{"compound": "iron mononitride(331) surface", "space_group": "F-43m", "method": "r2SCAN", "remark": "may be polar", "specific surface energy [J/m²]": 1.8}
{"compound": "HfSiTe", "space_group": "P4/nmm", "system": "(001) surface", "method": "r2SCAN+rVV10", "specific surface energy [J/m²]": 0.2}
{"compound": "LaI2Br(021) surface", "space_group": "Cmcm", "method": "r2SCAN+rVV10", "specific surface energy [J/m²]": 0.2}
{"compound": "Be2SnSiAs4(101) surface", "space_group": "I-4", "method": "r2SCAN", "remark": "may be polar", "specific surface energy [J/m²]": 1.0}
{"compound": "FeAlO3(01-12) surface", "space_group": "R-3", "method": "r2SCAN+U", "specific surface energy [J/m²]": 1.5}
{"compound": "PrPd2Sn4(010) surface", "space_group": "Cmcm", "method": "r2SCAN+rVV10", "specific surface energy [J/m²]": 1.2}
{"compound": "LaMg2P2(10-12) surface", "space_group": "P-3m1", "method": "PBEsol", "specific surface energy [J/m²]": 0.8}
{"compound": "Hf6Zr3N(001) surface", "space_group": "Cmc21", "method": "r2SCAN", "specific surface energy [J/m²]": 2.0}
{"compound": "Cu5In(21-30) surface", "space_group": "P-62m", "method": "r2SCAN", "specific surface energy [J/m²]": 1.3}
{"compound": "diphosphorus trisulfide(201) surface", "space_group": "Pnma", "method": "r2SCAN+rVV10", "remark": "perhaps lowered by a distortion", "specific surface energy [J/m²]": 0.2}
{"compound": "Fe6IrSi(113) surface", "space_group": "P4/mmm", "method": "r2SCAN", "specific surface energy [J/m²]": 2.3}
{"compound": "MgAs2(110) surface", "space_group": "I4122", "method": "r2SCAN", "specific surface energy [J/m²]": 0.6}